Q: What does PBEsol on HSE06 geometries give for a Ti-on-Hf substitution in polar orthorhombic HfO2 (space group #29) (charge -2, spin 1, about C1 symmetry, nucleus: O with 3 Hf at 2.03 to 2.14 Å, 3.55 Å from the atom with the most spin) (remark: the electron may be partly the host's own)?
A: The ¹⁷O isotropic hyperfine coupling constant is -3.40 MHz, the ¹⁷O anisotropic HFCC A_aniso (A∥ = A_iso + 2A_aniso) is -0.65 MHz, the quadrupolar coupling constant χ of oxygen-17 is 1.33 MHz and the Voronoi atomic spin population ρ is 0.017 electrons.

Q: What does hybrid DFT (HSE06) give for Ru on Al's site in alpha-Al2O3 (space group R-3c) (charge 0, spin 1/2, about C3 symmetry, nucleus: O with 3 Al at 1.82 to 1.96 Å and 1 Ru at 2.01 Å, 2.01 Å from the atom with the most spin, mean of 3 alike)?
A: The ¹⁷O isotropic hyperfine coupling constant is -2.88 MHz, the ¹⁷O anisotropic HFCC A_aniso (A∥ = A_iso + 2A_aniso) is -5.16 MHz, the quadrupolar coupling constant χ of oxygen-17 is -3.00 MHz, the quadrupolar asymmetry parameter η_Q is 0.87, the Voronoi atomic spin population ρ is 0.028 electrons and the p-projected spin magnetization within the atom's PAW sphere is 0.014 electrons.

Q: What does r²SCAN on HSE06 geometries give for a Pd-on-Zr substitution in monoclinic ZrO2 (charge -1, spin 1/2, about C1 symmetry, nucleus: O with 1 Pd at 2.14 Å and 3 Zr at 2.16 to 2.27 Å, 2.14 Å from the atom with the most spin) (remark: in a test radical the isotropic part was over 25% off the all-electron value)?
A: The ¹⁷O isotropic hyperfine coupling constant is -10.4 MHz and the ¹⁷O anisotropic HFCC A_aniso (A∥ = A_iso + 2A_aniso) is -2.95 MHz.